Formula  Case  Theory  Remark  Core-level Hf 4f7/2 binding-energy shift (relative to Hf bonded to 4 O in gaseous Hf(OtBu)4) [eV]  Initial-state part of the Hf 4f7/2 shift (relative to Hf bonded to 4 O in gaseous Hf(OtBu)4) [eV]  Final-state (screening) part of the Hf 4f7/2 shift (relative to Hf bonded to 4 O in gaseous Hf(OtBu)4) [eV]
hydroxylated monoclinic HfO2(-111) surface (2.3 terminal OH/nm², 2.3 bridging OH/nm²)  Hf atom (bonded to 4 O, and to 2 O of the surface) of intact adsorbed Hf(OtBu)4, coverage 0.57 per nm²  r2SCAN ΔSCF on r2SCAN+rVV10 geometries  not checked against measurements; less sure for a transition metal in a compound  0.29  1.31  -1.02